Simulation summary

According to DFT-HSE06, VO2 [Imm2] has a computed band gap of 1.68 eV. As measured, VO2 (P21/c) has a band gap of 0.6 eV.
At the DFT-HSE06 level, SrFe2O4 [P21/c] shows a computed band gap of 4.51 eV.
At the r2SCAN+rVV10 level, cubic SrCa$_{2}$F (strontium calcium fluoride) [Fd$\bar{3}$m] shows a computed band gap of 0.00 eV.
At the DFT-r2SCAN level, orthorhombic TaCo$_{2}$B$_{4}$ (tantalum cobalt boride) [Immm] shows a computed band gap of 0.00 eV.
At the DFT-HSE06 level, orthorhombic PtF$_{4}$ (platinum fluoride) [P2$_{1}$2$_{1}$2$_{1}$] shows a computed band gap of 3.16 eV.
According to DFT-HSE06, cubic KAg$_{3}$HfS$_{4}$ (potassium silver hafnium sulfide) [P$\bar{4}$3m] has a computed band gap of 2.42 eV.
According to DFT-r2SCAN, orthorhombic Zr$_{3}$Rh$_{2}$PdZn$_{2}$Al [Amm2] has a computed band gap of 0.00 eV.
According to r2SCAN+rVV10, tetragonal Rb$_{2}$HgTeO$_{4}$ [I$\bar{4}$] has a computed band gap of 3.15 eV.